Calculated properties

When Ti3Hg2B4 (P-3m1, #164) is calculated with r2SCAN, the net magnetic moment μ is 0.00 μB/atom.
When Ag2GeO3 (silver metagermanate) (Cmc21, #36) is calculated with HSE06, the calculated smallest direct gap is 1.52 eV and the bandgap calculated with spin–orbit coupling (SOC) is 1.13 eV. When Ag2GeO3 (phase not stated) is measured, the band gap is 1.8 eV.